WC gives Al substituting for Si in willemite-II Si3N4 (I-43d) (1 in 12) (remark: doubtful: it includes the strain energy of another functional's geometry) a substitutional energy of 1.06 eV. r2SCAN+rVV10 gives a neutral platinum vacancy (V_Pt) (next to 1 S and 5 Se) in monoclinic Pt3S2Se4 (C2/m) (relative to the pure elements, supercell of 27 atoms) (remark: doubtful: the cell, or its vacuum, may be too small for this result) a ΔEf of 2.97 eV. PBE+D3(BJ) gives monoclinic BiTaSe4 (Cm) a mean spacing of neighbouring layers of 6.123 angstrom. r2SCAN+D3(BJ) predicts that a (100)-oriented surface of orthorhombic ordered InP0.6Sb0.4 (Imm2) (8.6-Å-thick slab) has an ionisation energy of 5.16 eV.